Crystal, System, Theory, Remark, "Core-level C 1s binding energy (from the vacuum level of the adsorbate-free surface, calibrated to one measured line) [eV]"
"SiO2(101) (α-cristobalite, single SiOH: 4.9 nm⁻²)", "C atom (in CH4InO; bonded to 3 H and In) of the adsorbed product of the step O-InMe2* + H2O → O-InMe(OH)* + CH4 (earlier: InMe3 binds at O-H and loses Me as CH4), coverage = 0.61/nm2", PBEsol ΔSCF on r2SCAN+rVV10 geometries, "its lab check passed, but had no case like this; the product may have lower forms", 290.26